Calculated properties

r2SCAN+rVV10 predicts that Ca2N in R-3m, no. 166 has a mean Bader atomic volume of calcium of 24.5 Å³ and a mean Bader atomic volume of nitrogen of 22.1 Å³.